AlAgSiTe4 [I-4]; DFT-PBEsol; volume 29.6 Å³ per atom
Mn8Nb3Si [P3m1], neutral manganese vacancy (V_{Mn}) (next to 6 Mn), pure-element reservoirs, 36-atom supercell; optPBE-vdW (remark: doubtful: it includes the strain energy of another functional's geometry); formation energy 2.18 eV
Co2GdB2, thin film exposing the (101) face, ~10 Å thick, outermost Co replaced by Pt; DFT-PBEsol; work function 5.16 eV
PrAgSb2 [P4/nmm], (100) surface, 6.5 Å film; DFT-PBEsol; work function 4.08 eV
K2HTiF7 [P21/m], titanium-site vanadium, substitution level 1/4; DFT-PBEsol (remark: doubtful); theoretical widest gap near the Fermi level 3.676 eV
(110)-oriented AgV2O6 surface [P-1], t_film = 9.9 Å; DFT-PBEsol; mean distance to the nearest neighbour 1.734 Å; distance between the film's outermost nuclei 9.116 Å; shortest distance between two atoms 1.653 Å
Mo3TaW5 [Imm2]; OFR2; density of states within about 0.4 eV of the Fermi level 0.458 states/eV per atom
Y2Hf2N3 [C2/m], neutral N vacancy (next to 3 Hf and 3 Y), 35-atom cell; DFT-r2SCAN; mean outward shift of the defect site's first shell of neighbours 0.070 Å; largest shift of a host atom 0.102 Å
(11-20)-oriented Ga2BP3 surface [P3m1], t_film = 3.6 Å; DFT-HSE06; surface energy 0.49 J/m²
PdTi4S8 [C2/m], sulfur-site chlorine (Cl_{S}) (site 1 of 3), substitution level 1/16; GFN1-xTB (tight binding) (remark: doubtful: it relaxed to a cell whose proportions differ from the given one's by over 8%); density of states within about 0.4 eV of the Fermi level 1.910 states/eV per atom
(100)-oriented CoIr2Mo surface [I4/mmm], t_film = 7.6 Å; mBEEF; net magnetic moment 0.48 μB per atom
ZrTi3W2Si4 [Amm2]; PET-OMAD-S (machine-learned potential); bulk modulus 175 GPa
(10-11)-oriented Cr6ScGe6 surface [P6/mmm], t_film = 3.8 Å; HISS (remark: doubtful: it includes the strain energy of another functional's geometry); surface energy 1.85 J/m²
(110)-oriented Al5AgCo4 surface [P4/mmm], t_film = 6.0 Å; HISS; work function 4.63 eV
Al2ScB3N6 [Cm], aluminum-site tin (Sn_{Al}) (site 2 of 2), substitution level 1/6; DFT-HSE06; theoretical widest gap near the Fermi level 2.592 eV; theoretical gap between filled and empty levels 1.135 eV; net spin moment of the cell 1 μB; largest spin moment on one atom 0.248 μB
SnIn2MgAs4 [I-42m], magnesium-site zinc (Zn_{Mg}), substitution level 1/4; DFT (LDA); theoretical gap between filled and empty levels 0.015 eV
InCu2Sc2 [P4/mbm]; PET-OMAD-S (machine-learned potential); volume 17.4 Å³ per atom
Bi3Sr5 [P63/mcm], strontium-site lanthanum (La_{Sr}) (14-fold site), substitution level 1/20; DFT-HSE06 (remark: doubtful: a missing or small moment may come from starting with too little spin, or none); substitution energy 0.21 eV
(110)-oriented YGe3 surface [Cmcm], t_film = 3.9 Å; HISS; work function 3.29 eV
In5Pd11 [P2/m], neutral palladium vacancy (V_{Pd}) (site 6 of 7), In-rich case, periodic cell with 32 atoms; r2SCAN+SOC (remark: doubtful: it includes the strain energy of another functional's geometry); formation energy 0.46 eV
Co3Zn [P-6m2]; DFT-HSE06 (remark: doubtful: the cells may be in different spin or electronic states, so their differences needn't come from the stated change); net magnetic moment 1.32 μB per atom
Rh3TbB2 [P6/mmm], boron-site chlorine (Cl_{B}), substitution level 1/12; HSEsol; density of states within about 0.4 eV of the Fermi level 0.278 states/eV per atom; spin polarisation near the Fermi level 0.59 %; net spin moment of the cell 36.78 μB; largest spin moment on one atom 6.083 μB
W2V2S5Se3 [P3m1]; PBEsol+DMFT; largest lasting moment of a d shell in the paramagnet 0.544 μB; largest instantaneous moment of a d shell 1.847 μB
YAu [Cmcm], (100) surface, 11.1 Å film; DFT-PBEsol; density of states within about 0.2 eV of the Fermi level 0.749 states/eV per atom